LAK on r2SCAN geometries run on a-GaZnO (Ga:Zn = 2:1), O atom (bonded to 3 Ga; 3.52 Å from the defect) at an O vacancy holding one H (charge -1; as H on metal; the missing O was bonded to 2 Ga and 1 Zn; nearest metals Ga at 1.3 Å, Ga at 2.0 Å, Zn at 2.1 Å, Ga at 3.1 Å and Ga at 3.3 Å) (remark: such values missed their lab check; a learned potential made the glass; metals trap two of the electrons, and in HSE06 such forms are almost never as stable as charge +1) finished: C_Q(¹⁷O) = 4.96 MHz
r²SCAN run on amorphous In-Ga-Zn-O (In:Ga:Zn = 5:1:6), O atom (bonded to 4 Zn at 1.95 to 2.10 Å), quenched structure 3, no defects (remark: such values missed their lab check; a learned potential made the glass) finished: C_Q(¹⁷O) = 1.37 MHz, quadrupole asymmetry parameter η = 0.54
r2SCAN with semicore states run on amorphous InGaZnO4 (cooled at 270 K/ps), O atom (bonded to 1 In and 2 Ga at 1.87 to 2.23 Å), defect-free, quenched sample 1 (remark: such values missed their lab check; a learned potential made the glass) finished: C_Q(¹⁷O) = 3.73 MHz
LAK on r2SCAN geometries run on Ga₂O₃ in the amorphous state, O atom (bonded to 3 Ga; 3.30 Å from the defect) at interstitial H (charge +1; as a hydroxyl; nearest metals Ga at 2.5 Å, Ga at 2.7 Å, Ga at 2.8 Å, Ga at 2.8 Å and Ga at 2.8 Å) (remark: such values missed their lab check; a learned potential made the glass) finished: C_Q(¹⁷O) = 3.78 MHz
HSE06 on r2SCAN geometries run on amorphous In-Ga-Zn-O (In:Ga:Zn = 10:1:1), O atom (bonded to 3 In; 3.80 Å from the defect) at an O vacancy (charge 0; the missing O was bonded to 4 In; nearest metals In at 1.9 Å, In at 2.1 Å, In at 2.3 Å, In at 2.3 Å and In at 3.4 Å) (remark: such values missed their lab check; a learned potential made the glass) finished: C_Q(¹⁷O) = 4.23 MHz
r²SCAN run on amorphous In-Ga-Zn-O (In:Ga:Zn = 4:2:3), O atom (bonded to 1 In, 1 Ga and 1 Zn at 1.83 to 2.10 Å) (the lower in coupling of 2 such), quenched structure 6, no defects (remark: such values missed their lab check; a learned potential made the glass) finished: C_Q(¹⁷O) = 4.28 MHz, quadrupole asymmetry parameter η = 0.09
LAK on r2SCAN geometries run on amorphous In-Ga-Zn oxide (In:Ga:Zn = 1:2:1), O atom (bonded to 2 Ga and 1 Zn; 2.73 Å from the defect) at an O vacancy holding two H (charge 0; as two H on metals; the missing O was bonded to 1 In, 2 Ga and 1 Zn; nearest metals Zn at 1.9 Å, Ga at 2.0 Å, In at 2.2 Å, Ga at 3.0 Å and Ga at 3.2 Å) (remark: such values missed their lab check; a learned potential made the glass; includes a lasting rearrangement of the glass) finished: C_Q(¹⁷O) = 4.72 MHz
r²SCAN run on a-InGaO (In:Ga = 1:1), O atom (bonded to 1 In and 2 Ga; 3.74 Å from the defect) at interstitial H (charge +1; as a hydroxyl; nearest metals Ga at 2.4 Å, In at 2.6 Å, In at 2.6 Å, In at 2.9 Å and In at 3.2 Å) (remark: such values missed their lab check; a learned potential made the glass) finished: C_Q(¹⁷O) = 3.40 MHz, quadrupole asymmetry parameter η = 0.80
HSE06 on r2SCAN geometries run on amorphous In-Ga-Zn-O (In:Ga:Zn = 3:2:1), O atom (bonded to 2 In and 1 Ga at 1.81 to 2.15 Å), quenched structure 2, no defects (remark: such values missed their lab check; a learned potential made the glass) finished: C_Q(¹⁷O) = 4.39 MHz
LAK on r2SCAN geometries run on amorphous In2O3, O atom (bonded to 3 In; to 4 In without the defect; 3.16 Å from the defect) at an O vacancy (charge +2; the missing O was bonded to 3 In; nearest metals In at 2.1 Å, In at 2.5 Å, In at 3.3 Å, In at 3.4 Å and In at 3.5 Å) (remark: such values missed their lab check; a learned potential made the glass; includes a lasting rearrangement of the glass) finished: C_Q(¹⁷O) = -2.78 MHz
r²SCAN run on amorphous In-Ga-Zn-O (In:Ga:Zn = 1:3:2), O atom (bonded to 2 Ga and 1 Zn; 2.67 Å from the defect) at interstitial H (charge +1; as a hydroxyl; nearest metals Zn at 2.4 Å, In at 2.5 Å, In at 2.8 Å, Ga at 2.9 Å and Zn at 2.9 Å) (remark: such values missed their lab check; a learned potential made the glass) finished: C_Q(¹⁷O) = 6.02 MHz, quadrupole asymmetry parameter η = 0.46
HSE06 on r2SCAN geometries run on amorphous In-Ga-Zn-O (In:Ga:Zn = 2:1:1), O atom (bonded to 2 In and 1 Ga; 3.09 Å from the defect) at an O vacancy (charge +2; the missing O was bonded to 2 In and 2 Ga; nearest metals In at 2.2 Å, In at 2.5 Å, Ga at 2.5 Å, Ga at 2.6 Å and In at 3.0 Å) (remark: such values missed their lab check; a learned potential made the glass; includes a lasting rearrangement of the glass) finished: C_Q(¹⁷O) = 5.83 MHz